DFT results

Formula	Symmetry	Theory	Result
L21 Mn2SiTi(110) slab	-	r²SCAN	surface energy γ 2.05 J/m2
Li3CuMgBeAl4Se2S8	P1	r²SCAN	E_f -1.29 eV per atom
Ge3O8Pt	P-421m	r²SCAN	E_f -1.52 eV per atom
As2Ca10S7	Cmc21	r²SCAN	mean atomic volume 24.6 Å³ per atom
Co3Ge4Ni	Pm	r²SCAN	ρ_calc 8.35 g cm⁻³; E_hull (compound itself excluded from the hull) 6 meV/atom; crystal binding energy relative to isolated atoms 4.43 eV per atom; density of states at the Fermi level 0.14 per eV per atom
CsSc3RuRhSn	I4/mmm	r²SCAN	mean atomic volume 25.1 Å³ per atom
Cd3Te4Zn	I-42m	r²SCAN+rVV10	mean atomic volume 33.1 Å³ per atom
Cu2O7ThTi2	Cmcm	HSE06	calculated Eg (direct) 1.88 eV; calculated band gap with SOC 1.88 eV; ρ_calc 6.29 g cm⁻³; E_hull (compound itself excluded from the hull) 50 meV/atom
NbOsSb	F-43m	HSEsol	E_f -0.47 eV per atom
O48Pb16TeTi12Zr3	I4mm	r²SCANh	mean atomic volume 13.6 Å³ per atom
BaHoCuS3	Cmcm	HSE06	mean atomic volume 23.0 Å³ per atom
Bi2HfNaTa4Ti2(001) slab	P4/mmm	r²SCAN	WF 2.25 eV